{"formula": "amorphous HfO2 surface at a coverage of 6.7 OH per nm²", "case": "surface O atom (bonded to Hf, and to Zr of the adsorbate; accepting an H bond from O; 1.3 Å below the adsorbate-free surface's top heavy atom) beside intact adsorbed ZrCl4, surface coverage 0.84 nm⁻²", "xc": "r2SCAN+rVV10", "remark": "one small patch, and a learned potential made the glass; a bond of the surface opens", "bond distance R(O–Hf) [Å]": 2.08, "r(O_surf–Zr_ads) [Å]": 1.94, "H···A contact length of the accepted hydrogen bond (D = O) [Å]": 1.80}